| Crystal | Space group | System | Functional | Remark | Isotropic ¹⁷⁷Hf hyperfine coupling a [MHz] | Axial ¹⁷⁷Hf hyperfine coupling b (A∥ = a + 2b) [MHz] |
|---|---|---|---|---|---|---|
| monoclinic HfO2 | P21/c | Mg on Hf's site next to N on O's site, charge +2, spin 1/2, on the O site with 3 Hf at a mean 2.08 Å, about C1 symmetry, nucleus: Hf with 7 O at 2.03 to 2.44 Å, 3.51 Å from the atom with the most spin | r²SCAN on HSE06 geometries | the isotropic part lacks core polarization | 5.89 | 0.75 |
| ordered Hf0.5Zr0.5O2 | Pc, No. 7 | N interstitial defect, polar orthorhombic phase, Hf and Zr in alternate (001) planes, charge +2, spin 1/2, about C1 symmetry, nucleus: Hf with 7 O at 1.97 to 2.27 Å and 1 N at 2.37 Å, 2.37 Å from the atom with the most spin | DFT-HSE06 | the isotropic part lacks core polarization | -9.07 | 2.32 |